DFT results

compound	case	method	remark	result
amorphous InGaZnO4 with a low mass density of 5.24 g cm⁻³	O atom (bonded to 3 In and 1 Zn; 3.44 Å from the defect) at an O vacancy (charge +2; the missing O was bonded to 1 In, 1 Ga and 1 Zn; nearest metals In at 2.2 Å, Zn at 2.2 Å, Ga at 2.8 Å, Zn at 3.1 Å and In at 3.5 Å)	r2SCAN	such values missed their lab check; a learned potential made the glass; includes a lasting rearrangement of the glass	quadrupole coupling C_Q of ¹⁷O 3.83 MHz; field-gradient asymmetry η 0.47
amorphous InZnO_x (In/Zn = 5/1)	O atom (bonded to 3 In and 1 Zn; 3.29 Å from the defect) at an O vacancy (charge +2; the missing O was bonded to 4 In; nearest metals In at 2.1 Å, In at 2.2 Å, In at 2.3 Å, In at 2.3 Å and In at 3.4 Å)	LAK on r2SCAN geometries	such values missed their lab check; a learned potential made the glass; includes a lasting rearrangement of the glass; the sign means little, as η is near 1	quadrupole coupling C_Q of ¹⁷O -0.80 MHz
amorphous GaZnO_x (Ga/Zn = 5/1)	O atom (neighbours Ga at 1.81 Å (which has 4 O), Ga at 1.86 Å (5 O), Ga at 2.29 Å (4 O); 2.44 Å from the defect) at interstitial H (charge -1; as H on metal; nearest metals Zn at 1.7 Å, Ga at 1.7 Å, Zn at 3.1 Å, Ga at 3.2 Å and Zn at 3.2 Å)	LAK on r2SCAN geometries	such values missed their lab check; a learned potential made the glass; usually not the lowest form at this charge; includes a lasting rearrangement of the glass	quadrupole coupling C_Q of ¹⁷O 4.88 MHz; field-gradient asymmetry η 0.75
amorphous InGaO_x (In/Ga = 3/1)	O atom (bonded to 2 In and 1 Ga; 3.13 Å from the defect) at interstitial H (charge -1; as H on metal; nearest metals In at 1.8 Å, In at 2.0 Å, Ga at 2.8 Å, In at 3.0 Å and Ga at 3.1 Å)	LAK on r2SCAN geometries	such values missed their lab check; a learned potential made the glass; usually not the lowest form at this charge	quadrupole coupling C_Q of ¹⁷O 5.07 MHz
a-In–Ga–Zn–O with cation ratio In:Ga:Zn = 1:4:1	O atom (bonded to 3 Ga; 3.65 Å from the defect) at interstitial H (charge -1; as a hydroxyl; nearest metals Ga at 2.4 Å, Zn at 2.6 Å, In at 2.8 Å, In at 2.9 Å and Ga at 3.2 Å)	HSE06 on r2SCAN geometries	such values missed their lab check; a learned potential made the glass; metals trap two of the electrons, and in HSE06 such forms are almost never as stable as charge +1	quadrupole coupling C_Q of ¹⁷O 4.04 MHz
a-In–Ga–Zn–O with cation ratio In:Ga:Zn = 4:2:3	O atom (neighbours Zn at 1.89 Å (which has 4 O), Zn at 1.94 Å (4 O), In at 2.02 Å (6 O); 3.25 Å from the defect) at an O vacancy holding one H (charge -1; as H on metal; the missing O was bonded to 2 In and 1 Ga; nearest metals Ga at 1.7 Å, In at 2.1 Å, Zn at 2.7 Å, In at 3.4 Å and Zn at 3.5 Å)	HSE06 on r2SCAN geometries	such values missed their lab check; a learned potential made the glass; it may ionize in a larger cell; metals trap two of the electrons, and in HSE06 such forms are almost never as stable as charge +1; includes a lasting rearrangement of the glass	quadrupole coupling C_Q of ¹⁷O 4.50 MHz; field-gradient asymmetry η 0.65
a-In–Ga–Zn–O with cation ratio In:Ga:Zn = 2:1:1	O atom (bonded to 1 In, 1 Ga and 1 Zn; 2.88 Å from the defect) at an O vacancy (charge 0; the missing O was bonded to 2 In and 1 Ga; nearest metals Ga at 1.6 Å, In at 1.7 Å, In at 2.2 Å, Zn at 3.8 Å and In at 3.9 Å)	LAK on r2SCAN geometries	such values missed their lab check; a learned potential made the glass	quadrupole coupling C_Q of ¹⁷O 4.09 MHz
amorphous In-Ga-Zn oxide (In:Ga:Zn = 5:1:6)	O atom (bonded to 3 In and 1 Ga; 3.99 Å from the defect) at interstitial H (charge -1; as H on metal; nearest metals Zn at 1.7 Å, Zn at 1.8 Å, In at 2.6 Å, In at 2.9 Å and Ga at 3.0 Å)	HSE06 on r2SCAN geometries	such values missed their lab check; a learned potential made the glass; usually not the lowest form at this charge	quadrupole coupling C_Q of ¹⁷O -4.86 MHz
a-In–Ga–Zn–O with cation ratio In:Ga:Zn = 1:1:4	O atom (bonded to 2 In and 2 Zn at 1.96 to 2.13 Å), pristine, quenched model 1	LAK on r2SCAN geometries	such values missed their lab check; a learned potential made the glass; the sign means little, as η is near 1	quadrupole coupling C_Q of ¹⁷O 2.66 MHz
amorphous In-Ga oxide (In:Ga = 1:1)	O atom (neighbours In at 2.11 Å (which has 4 O), In at 2.11 Å (6 O), In at 2.12 Å (6 O); 2.83 Å from the defect) at an O vacancy holding one H (charge -1; as H on metal; the missing O was bonded to 2 In and 1 Ga; nearest metals In at 1.8 Å, In at 2.1 Å, Ga at 2.1 Å, In at 3.7 Å and Ga at 3.7 Å)	LAK on r2SCAN geometries	such values missed their lab check; a learned potential made the glass; metals trap two of the electrons, and in HSE06 such forms are almost never as stable as charge +1	quadrupole coupling C_Q of ¹⁷O 3.95 MHz; field-gradient asymmetry η 0.57
a-In–Ga–Zn–O with cation ratio In:Ga:Zn = 1:3:2	O atom (bonded to 2 In and 2 Ga at 1.96 to 2.33 Å), pristine, quenched model 1	r2SCAN	such values missed their lab check; a learned potential made the glass	quadrupole coupling C_Q of ¹⁷O 2.61 MHz; field-gradient asymmetry η 0.49
a-In–Ga–Zn–O with cation ratio In:Ga:Zn = 4:1:1	O atom (bonded to 2 In and 2 Zn at 1.96 to 2.31 Å), pristine, quenched model 4	r2SCAN	such values missed their lab check; a learned potential made the glass	quadrupole coupling C_Q of ¹⁷O 1.04 MHz; field-gradient asymmetry η 0.49